Simulation summary

Task: estimate the r2SCAN result for PaMnSi (space group Pnma, orthorhombic).
Answer: mean energy of a set of vacancies 2.18 eV

Task: estimate the r2SCAN result for Mg2Al7 (space group P-31m, trigonal).
Answer: mean energy of a set of vacancies 0.82 eV

Task: estimate the r2SCAN result for hcp Mg (space group P6_3/mmc, hexagonal).
Answer: mean energy of a set of vacancies 0.96 eV

Q: What does r2SCAN give for LaIr4In6 (space group I-42m, tetragonal)?
A: The mean energy of a set of vacancies is 1.12 eV.

Q: What does r2SCAN give for Ba7Al4Ge9 (space group Fmm2, orthorhombic)?
A: The mean energy of a set of vacancies is 0.93 eV.

Task: estimate the r2SCAN result for Y5Si4 (space group P41212).
Answer: mean energy of a set of vacancies 1.19 eV

Q: What does r2SCAN give for Co2CrAl (space group Fm-3m)?
A: The mean energy of a set of vacancies is 2.43 eV.

Q: What does r2SCAN give for Sr6Ca7 (space group R-3m)?
A: The mean energy of a set of vacancies is 0.62 eV.